Calculated properties

Manganese replacing germanium at the Shockley partial of 90° character in germanium (Fd-3m) (Burgers vector 1/6⟨112⟩, line along ⟨110⟩, glide plane (111), core structure: glide set, with the double-period reconstruction, one defect per 16.1 Å of line) was studied in HSE06 on r²SCAN geometries (remark: the same calculation in r2SCAN missed its lab check in Si; an electronic state is unsure), where its segregation energy to the dislocation with E<sub>F</sub> at VBM + 0.04 eV, sign chosen so that positive means attraction equals 0.96 eV and its segregation energy to the dislocation with E<sub>F</sub> at VBM + 0.61 eV, sign chosen so that positive means attraction equals 0.81 eV.
Interstitial F at the 1/2⟨110⟩ 60° dislocation in Pt (Fm-3m) (Burgers vector 1/2⟨110⟩, line along ⟨110⟩, glide plane (111), one defect per 8.3 Å of line) was studied in DFT (PBEsol) (remark: the same calculation in r2SCAN missed its lab check in other metals), where its defect–dislocation binding energy, positive for attraction equals 2.67 eV.
Interstitial oxygen at the basal 90° Shockley partial with an silicon core in silicon carbide (P6<sub>3</sub>mc) (4H polytype, Burgers vector 1/3⟨1-100⟩, line along ⟨11-20⟩, glide plane (0001), core structure: glide set, with the double-period reconstruction, one defect per 12.3 Å of line) was studied in r2SCAN meta-GGA (remark: this method missed its lab check in Si), where its segregation energy to the dislocation for charge state 0, sign chosen so that positive means attraction equals 3.45 eV.
Ruthenium replacing silicon at the Shockley partial of 90° character in silicon (Fd-3m) (Burgers vector 1/6⟨112⟩, line along ⟨110⟩, glide plane (111), core structure: glide set, with the single-period reconstruction, one defect per 15.4 Å of line) was studied in r2SCAN meta-GGA (remark: this method missed its lab check), where its segregation energy to the dislocation for charge state 0, sign chosen so that positive means attraction equals 0.61 eV.